Calculated properties

- amorphous In-Ga oxide (In:Ga = 1:1), O atom (bonded to 1 In and 2 Ga; 3.19 Å from the defect) at interstitial H (charge -1; as H on metal; nearest metals Ga at 1.7 Å, In at 1.8 Å, Ga at 2.7 Å, In at 3.1 Å and Ga at 3.3 Å): LAK on r2SCAN geometries (remark: such values missed their lab check; a learned potential made the glass; usually not the lowest form at this charge; includes a lasting rearrangement of the glass) ¹⁷O QCC (C_Q) 5.36 MHz
- Co replacing Ni at the (011) twin boundary in NiSi with the MnP structure, solute on the Ni site 3.1 Å away from the interface plane, boundary area of 0.66 nm² per solute atom: r2SCAN meta-GGA (remark: not checked against measurements) E_seg vs. substitutional solute in bulk NiSi (E_seg < 0: segregation favored) 0.00 eV
- reaction Mo((CH3)3CN)2(N(CH3)2)2* + H* → Mo((CH3)3CN)2(N(CH3)2)* + HN(CH3)2* on Mo/Si-terminated tetragonal MoSi2(110): harmonic transition-state theory on optB88-vdW//rev-vdW-DF2 (remark: the same calculation in rev-vdW-DF2 missed its lab check on barriers) log10(k_f/s⁻¹) at 200 °C, per site at unit coverages 2.3, log10(k_f/s⁻¹) at 300 °C, per site at unit coverages 4.4, log10(k_f/s⁻¹) at 400 °C, per site at unit coverages 5.9, base-10 logarithm of the per-site reverse rate constant in s⁻¹ at 300 °C and unit coverages -6.0
- MgO, defect pair of an oxygen monovacancy and magnesium-site boron (V_O–B_Mg), charge 0, spin 1/2, about Cs symmetry, nucleus: B with 2 O at 1.50 Å and 3 Mg at 2.48 to 2.51 Å, part of the defect and with the most spin: HSE06 hybrid DFT ¹¹B quadrupolar coupling constant C_Q -1.67 MHz, asymmetry parameter η 0.83, Voronoi spin population of the atom 0.500 electrons, spin-up minus spin-down s occupation in the atom's PAW sphere 0.116 electrons, local p-channel spin population (PAW-sphere projection) 0.190 electrons
- glassy Si₄O₅N₂, reaction Si-O + HCl → Si-Cl + H-O of one molecule with one Si-O bond, minimum from a search over such bonds: r2SCAN+rVV10 (remark: barely checked against measurements; a learned potential made the glass; probably about 0.2 eV too low, to judge by coupled cluster on molecules) energy of the activated complex relative to the free gas and the bare glass 0.03 eV
- rutile TiO₂(110), clean surface, reaction H2O → OH* + H* (dissociative adsorption), surface supercell of 1.15 nm²: r2SCAN+rVV10 (remark: sensitive to the slab's thickness) net charge of the reacting Ti atom from Bader analysis of the transition state 2.38 e, net charge of the reacting H atom from Bader analysis of the transition state 0.64 e
- MoC in P-6m2, Zr migration by the vacancy mechanism, on Mo's site, paired with a vacancy of Mo: RPBE on r2SCAN geometries (remark: not checked against measurements; activation energies built on it missed their lab check) activation energy for migration within the (001) plane 2.94 eV, E_m (3D), upper bound 2.95 eV, energy of the highest solute–vacancy exchange transition state above the lowest-energy solute–vacancy pair 1.49 eV
- beta-Ga₂O₃ in C2/m, defect pair of a hydrogen interstitial defect and gallium-site lithium (Hᵢ–Li_Ga), Ga site with 4 O ligands, mean bond length 1.84 Å, net spin moment 2 μB when the charge is +1 and 1 μB when it is 0: r2SCAN meta-GGA (remark: this method missed its lab check) ε(+/0) − E_v 0.33 eV, E_c − ε(+/0) 2.69 eV
- bond scission in Ir(CH₂CHCH₂)₃* to give Ir(CH₂CHCH₂)₂* and CH₂CHCH₂* on Ir(111) with a pre-existing CH₃C adlayer of density 3.7 nm⁻², A = 1.61 nm²: r2SCAN+rVV10//rev-vdW-DF2 (remark: the same calculation in rev-vdW-DF2 missed its lab check on clean surfaces' barriers; it binds differently on the clean surface; the clean surface's cell may differ in width; the clean surface's value is doubtful) coverage-induced shift of the transition-state energy from its clean-surface value, both relative to the gas phase 1.77 eV
- gaseous ICl, name: iodine monochloride: binary-encounter-Bethe (BEB) theory on G0W0 levels//ωB97X-D3(BJ) (remark: not checked against measurements) total electron ionization cross section at 100 eV 8.06 Å², total electron ionization cross section at 200 eV 5.97 Å², total electron ionization cross section at 500 eV 3.31 Å², total electron ionization cross section at 1000 eV 1.96 Å²
- amorphous indium zinc oxide with an atomic In:Zn ratio of 2:1, In atom (bonded to 5 O; 2.49 Å from the defect) at an O vacancy holding one H (charge -1; as H on metal; the missing O was bonded to 2 In and 2 Zn; nearest metals Zn at 2.1 Å, Zn at 2.2 Å, In at 2.5 Å, In at 2.5 Å and In at 3.2 Å): LAK on r2SCAN geometries (remark: such values missed their lab check, which had only other elements; a learned potential made the glass; the structure isn't a minimum in HSE06; it may ionize in a larger cell; metals trap two of the electrons, and in HSE06 such forms are almost never as stable as charge +1; includes a lasting rearrangement of the glass) ¹¹⁵In C_Q 240 MHz
- TiN(100) (clean surface), Cl atom (in Cl2P; bonded to P, and to Ti of the surface; one of 2 alike) of reacted PCl3 (split into Cl2P (on Ti) and Cl (on Ti)), adsorption density 0.86 nm⁻²: r2SCAN ΔSCF on r2SCAN+rVV10 geometries (remark: its lab check passed, but had no case like this; other products may be lower) Cl 2p3/2 core-level binding energy (CLBE, Fermi-level reference, aligned to one measured peak) 199.59 eV